First-principles data

Formula; System; Functional; Remark; Result
clean Si(001)-2×1; "reaction SiH3Cl(g) → SiH3* + Cl* (dissociative adsorption; the two halves go to facing atoms of two dimer rows) at whichever two nearby dimer atoms give the lowest path (bare Si and bare Si), 2.36 nm² cell"; rev-vdW-DF2//r2SCAN+rVV10; not checked against measurements; "reactant adsorption energy (negative if bound) -0.47 eV; energy of reaction from isolated reactants to product, at the best site identified -2.14 eV"
α-cristobalite SiO2(101) with 4.9 single silanols per nm²; "etch step (*O)2SiF2 + H2(g) → (*O)SiHF2 + *OH (H2 breaking the Si-O back bond; once the site has reacted with 1 HF), 1.63 nm² cell"; r2SCAN+rVV10; not checked against measurements; "E_ads of the reactant (negative if bound) -0.09 eV; energy change on forming the product from the separated reactants 0.94 eV"